Calculated properties

Formula  Space group  Theory  Near-Fermi-level density of states (DOS, window half-width ≈ 0.2 eV) [states/eV per atom]  Mean Fermi speed [10⁵ m/s]
TaMo  Cmmm, orthorhombic  DFT (LDA)  0.645  7.199